First-principles data

When the (10-10) surface of TiS [P63/mmc] (5.6 Å film) is calculated with PBE, the work function is 3.89 eV. When rhombohedral GaAlN2 [R-3m, no. 166] is calculated with PBE, the calculated band gap is 2.14 eV.